Compound & Case & Method & Remark & Result \\
\hline
OH-terminated amorphous SiO2 (4.1 OH nm⁻²) & band of the Si-O stretch of OH bonded to Si (the 2nd highest in wavenumber of 3 such; one mode per cell) at the reacting site after the step O-SiHCl2* + H2O → O-SiHCl(OH)* + HCl (earlier: SiHCl3 binds at O-H and loses Cl as HCl), 1.5 nm² cell & GGA-PBEsol & one small patch, and a learned potential made the glass; the product may have lower forms & mean internuclear distance r of the bonds taking part in the stretch 1.616 Å \\
otherwise H-terminated Si(111) & band of the antisymmetric Si-Cl stretch of Cl bonded to Si (one mode per cell) at the reacting site after the step SiH2Cl2(g) → SiHCl2* + H* (at two neighbouring top atoms (bare Si and bare Si)), 1.2 nm² cell & r2SCAN+rVV10 & the product may have lower forms & mean internuclear distance r of the bonds taking part in the stretch 2.054 Å; Cartesian interatomic force constant along the bond 14.5 eV/Å² \\